Computed values

With the Boltzmann equation for a metal (on r2SCAN's electron-phonon coupling, with PBEsol's spin-orbit correction), we obtain for Pb$_{4}$As$_{3}$ (R$\bar{3}$m) a r2SCAN electron mean free path at 300 K, including any spin-orbit correction of 5.2 nm, a phonon-limited electrical resistivity at 300 K of 50.81 μΩ cm, an electrical resistivity of a square nanowire 8 nm wide at 300 K (r2SCAN, with any SOC correction) of 63.3 μΩ cm, a r2SCAN Drude scattering time τ of electrons at 300 K, including any SOC correction of 6.9 fs, a ratio of worst-direction to best-direction resistivity in r2SCAN, after any SOC correction of 2.11 and a phonon-limited resistivity at 300 K along the most conductive direction (r2SCAN, with any spin-orbit correction) of 41.90 μΩ cm. With the Boltzmann equation for a metal (on r2SCAN's electron-phonon coupling, with PBEsol's spin-orbit correction), we obtain for Sc2Mg3Os (P4/mmm) a r2SCAN electron mean free path at 300 K, including any spin-orbit correction of 16.5 nm, a phonon-limited electrical resistivity at 300 K of 10.24 μΩ cm, an electrical resistivity of a square nanowire 8 nm wide at 300 K (r2SCAN, with any SOC correction) of 19.8 μΩ cm, a r2SCAN Drude scattering time τ of electrons at 300 K, including any SOC correction of 21.2 fs, a ratio of worst-direction to best-direction resistivity in r2SCAN, after any SOC correction of 1.30 and a phonon-limited resistivity at 300 K along the most conductive direction (r2SCAN, with any spin-orbit correction) of 8.66 μΩ cm. Calculations on B1 tantalum(IV) carbide with the Boltzmann equation for a metal (on r2SCAN's electron-phonon coupling, with PBEsol's spin-orbit correction) yield a r2SCAN electron mean free path at 300 K, including any spin-orbit correction of 3.6 nm, an intrinsic (phonon-limited) resistivity ρ$_{e}$-ph at T = 300 K (r²SCAN plus SOC correction, if any) of 19.99 μΩ cm, an electrical resistivity of a square nanowire 8 nm wide at 300 K (r2SCAN, with any SOC correction) of 24.6 μΩ cm, a Drude relaxation time at 300 K of 3.47 fs, a ratio of worst-direction to best-direction resistivity in r2SCAN, after any SOC correction of 1.00 and a phonon-limited resistivity at 300 K along the most conductive direction (r2SCAN, with any spin-orbit correction) of 19.99 μΩ cm. With phonons alone in r2SCAN, at 300 K, we obtain for Heusler InCu$_{2}$Sc a r2SCAN electron mean free path at 300 K, including any spin-orbit correction of 10.3 nm and an intrinsic (phonon-limited) resistivity ρ$_{e}$-ph at T = 300 K (r²SCAN plus SOC correction, if any) of 14.18 μΩ cm. Calculations on TaNb (Cmmm) with the Boltzmann equation for a metal (on r2SCAN's electron-phonon coupling, with PBEsol's spin-orbit correction) yield a r2SCAN electron mean free path at 300 K, including any spin-orbit correction of 2.6 nm, an intrinsic (phonon-limited) resistivity ρ$_{e}$-ph at T = 300 K (r²SCAN plus SOC correction, if any) of 19.03 μΩ cm, an electrical resistivity of a square nanowire 8 nm wide at 300 K (r2SCAN, with any SOC correction) of 23.5 μΩ cm, a r2SCAN Drude scattering time τ of electrons at 300 K, including any SOC correction of 3.6 fs, an electrical resistivity anisotropy ratio (max/min) of 1.06 and a smallest principal value of the phonon-limited resistivity tensor at 300 K of 18.32 μΩ cm. With phonons alone in r2SCAN, at 300 K, we obtain for ScYS$_{2}$ (R$\bar{3}$m) a r2SCAN electron mean free path at 300 K, including any spin-orbit correction of 3.3 nm and an intrinsic (phonon-limited) resistivity ρ$_{e}$-ph at T = 300 K (r²SCAN plus SOC correction, if any) of 30.61 μΩ cm. With the Boltzmann equation for a metal (on r2SCAN's electron-phonon coupling, with PBEsol's spin-orbit correction), we obtain for rocksalt thorium nitride a r2SCAN electron mean free path at 300 K, including any spin-orbit correction of 4.4 nm, an intrinsic (phonon-limited) resistivity ρ$_{e}$-ph at T = 300 K (r²SCAN plus SOC correction, if any) of 21.92 μΩ cm, an electrical resistivity of a square nanowire 8 nm wide at 300 K (r2SCAN, with any SOC correction) of 31.1 μΩ cm, a Drude relaxation time at 300 K of 4.95 fs, a ratio of worst-direction to best-direction resistivity in r2SCAN, after any SOC correction of 1.00 and a phonon-limited resistivity at 300 K along the most conductive direction (r2SCAN, with any spin-orbit correction) of 21.92 μΩ cm. Calculations on InZr$_{2}$N (P6$_{3}$/mmc) with phonons alone in r2SCAN, at 300 K yield a r2SCAN electron mean free path at 300 K, including any spin-orbit correction of 6.5 nm and a phonon-limited electrical resistivity at 300 K of 30.89 μΩ cm.